| crystal | symmetry | case | observed | method | remark | result |
|---|---|---|---|---|---|---|
| ordered Cd0.375Mg0.625S | No. 156 | - | - | PET-MAD-S 1.6 (machine-learned potential) | - | Voigt–Reuss–Hill shear modulus 18.29 GPa; Young's modulus E in the Hill approximation 49.70 GPa; C11 84.04 GPa; C12 50.05 GPa; C13 40.82 GPa; C33 96.43 GPa |
| InB2N2P | No. 156 | - | - | MACE-MPA-0 (machine-learned potential) | doubtful: it relaxed to a cell whose proportions differ from the given one's by over 8% | Voigt–Reuss–Hill shear modulus 60.93 GPa; Young's modulus E in the Hill approximation 164.6 GPa; C11 267.5 GPa; C12 133.8 GPa; C13 151.9 GPa; C33 243.1 GPa |
| Sc2Se3 | No. 166 | - | - | PBE+D3(BJ) | - | Voigt–Reuss–Hill shear modulus 23.82 GPa; Young's modulus E in the Hill approximation 59.43 GPa; C11 102.4 GPa; C12 25.25 GPa; C13 15.55 GPa |
| Be2PI | No. 156 | in the unit cell of Be2AsI | - | LDA | doubtful | Voigt–Reuss–Hill shear modulus 25.21 GPa; Young's modulus E in the Hill approximation 61.26 GPa; C11 126.6 GPa; C12 31.23 GPa; C13 3.38 GPa; C33 44.63 GPa |
| PdIrSi | No. 189 | - | - | PET-OMat-S (machine-learned potential) | - | Voigt–Reuss–Hill shear modulus 49.25 GPa; Young's modulus E in the Hill approximation 137.1 GPa; C11 285.3 GPa; C12 236.3 GPa; C13 163.4 GPa; C33 241.4 GPa |
| PbS | No. 225 | in the unit cell of PbSe | unstrained PbS (cubic, Fm-3m): Young's modulus 84 GPa (polycrystal, 293 K, isotropic average from single-crystal data), C12 29.8 GPa; unstrained PbS (galena, Fm-3m): shear modulus 31.9 GPa (298 K, Voigt-Reuss-Hill average), C44 25 GPa (single crystal, 298 K); unstrained PbS (rock salt, Fm-3m): C11 127 GPa (300 K) | r2SCAN+rVV10 | - | Voigt–Reuss–Hill shear modulus 27.78 GPa; Young's modulus E in the Hill approximation 67.46 GPa; C11 93.79 GPa; C12 12.10 GPa; C44 21.37 GPa |
| KLuS2 | R-3m | - | - | GGA-PBE | - | Voigt–Reuss–Hill shear modulus 30.11 GPa; Young's modulus E in the Hill approximation 74.18 GPa; C11 96.51 GPa; C12 25.00 GPa; C13 23.54 GPa |
| cubic CdS | No. 216 | - | CdS (P63mc): Young's modulus 42 GPa; CdS (hexagonal, P63mc): shear modulus 15 GPa (polycrystal, 293 K) | SevenNet-l3i5 (machine-learned potential) | - | Voigt–Reuss–Hill shear modulus 15.32 GPa; Young's modulus E in the Hill approximation 41.94 GPa; C11 65.21 GPa; C12 47.35 GPa; C44 21.99 GPa |
| InAlAsBi | No. 25 | - | - | PET-OMat-S (machine-learned potential) | - | Voigt–Reuss–Hill shear modulus 20.77 GPa; Young's modulus E in the Hill approximation 53.72 GPa; Hill-averaged Poisson ratio 0.293; polycrystalline longitudinal sound velocity 3.545 km s⁻¹; polycrystalline shear wave velocity 1.917 km s⁻¹; Debye temperature Θ_D from the average sound velocity 202.2 K |
| GaAlBP3 | P3m1 | - | - | PET-MAD-S 1.6 (machine-learned potential) | - | Voigt–Reuss–Hill shear modulus 63.69 GPa; Young's modulus E in the Hill approximation 156.7 GPa; C11 176.3 GPa; C12 54.17 GPa; C13 41.00 GPa; C33 252.2 GPa |
| ordered PbTe0.5S0.5 | No. 166 | - | - | PET-OMat-S (machine-learned potential) | - | Voigt–Reuss–Hill shear modulus 20.84 GPa; Young's modulus E in the Hill approximation 53.34 GPa; C11 67.33 GPa; C12 23.87 GPa; C13 32.01 GPa; C33 53.23 GPa |
| BC8 Si | - | - | Si (Fd-3m): shear modulus 64.1 GPa, Young's modulus 163 GPa, Poisson's ratio 0.28 (298 K), microindentation hardness 11.27 GPa; Si (cubic, Fd-3m): longitudinal speed of sound 8.98 km/s (0 K) | GFN1-xTB (tight binding) | - | Voigt–Reuss–Hill shear modulus 44.65 GPa; Young's modulus E in the Hill approximation 111.3 GPa; E − E(diamond structure) 163.9 meV atom⁻¹; Hill-averaged Poisson ratio 0.246; empirically estimated Vickers hardness 6.743 GPa; polycrystalline longitudinal sound velocity 7.575 km s⁻¹ |
| K2MgSnF6 | No. 12 | - | - | PET-OMat-S+D3(BJ) (machine-learned potential) | - | Voigt–Reuss–Hill shear modulus 19.92 GPa; Young's modulus E in the Hill approximation 52.34 GPa; Hill-averaged Poisson ratio 0.314; polycrystalline longitudinal sound velocity 4.548 km s⁻¹; polycrystalline shear wave velocity 2.368 km s⁻¹; Debye temperature Θ_D from the average sound velocity 315.2 K |
| InGaAsN | I212121 | - | - | SevenNet-l3i5 (machine-learned potential) | - | Voigt–Reuss–Hill shear modulus 25.79 GPa; Young's modulus E in the Hill approximation 69.10 GPa |
| In5P2AsN2 | No. 8 | - | - | PET-OMAD-S (machine-learned potential) | - | Voigt–Reuss–Hill shear modulus 34.52 GPa; Young's modulus E in the Hill approximation 90.54 GPa; Hill-averaged Poisson ratio 0.311; empirically estimated Vickers hardness 5.213 GPa; polycrystalline longitudinal sound velocity 4.684 km s⁻¹; polycrystalline shear wave velocity 2.452 km s⁻¹ |
| InNaO | P4/mmm | - | - | MACE-MPA-0 (machine-learned potential) | - | Voigt–Reuss–Hill shear modulus 37.92 GPa; Young's modulus E in the Hill approximation 94.36 GPa; highest zone-center phonon frequency of the computed cell 376.0 1/cm |